DFT results

According to DFT (PBEsol), Ba3Lu4O9 (space group No. 146) (sheared by +0.75% between the [1-100] and [0001] axes) (remark: without LO-TO splitting) has a maximum zone-center phonon frequency (no LO-TO splitting) of 671 cm-1. According to DFT (PBEsol), Ti2W (space group No. 12) (remark: without LO-TO splitting) has a maximum zone-center phonon frequency (no LO-TO splitting) of 254 cm-1.